DFT results

4H-CSi, vanadium atom occupying a silicon lattice site, 4H polytype, quasicubic silicon site, +1 charge state | DFT (r2SCAN) | on-site spring constant k_min of vanadium in the most compliant direction 24.6 eV/Å² | intermediate principal value of the onsite force-constant tensor Φ_ii of the vanadium atom 28.7 eV/Å² | maximum principal value of the onsite force-constant tensor Φ_ii of the vanadium atom 28.7 eV/Å²
ZnInGaO4 in R3m, V on Zn's site, ordered model, charge +3 | DFT (PBEsol) (remark: its small supercell probably lowers the symmetry) | on-site spring constant k_min of vanadium in the most compliant direction 32.6 eV/Å² | intermediate principal value of the onsite force-constant tensor Φ_ii of the vanadium atom 45.6 eV/Å² | maximum principal value of the onsite force-constant tensor Φ_ii of the vanadium atom 45.6 eV/Å²
wurtzite OZn in P63mc, vanadium atom occupying a zinc lattice site, defect charge of +3 | hybrid DFT (HSE06) | on-site spring constant k_min of vanadium in the most compliant direction 45.8 eV/Å² | intermediate principal value of the onsite force-constant tensor Φ_ii of the vanadium atom 47.9 eV/Å² | maximum principal value of the onsite force-constant tensor Φ_ii of the vanadium atom 47.9 eV/Å²
bixbyite In2O3 in Ia-3, V on In's site, C2-symmetric In site, charge +2 | DFT (r2SCAN) | on-site spring constant k_min of vanadium in the most compliant direction 25.2 eV/Å² | intermediate principal value of the onsite force-constant tensor Φ_ii of the vanadium atom 28.8 eV/Å² | maximum principal value of the onsite force-constant tensor Φ_ii of the vanadium atom 32.5 eV/Å²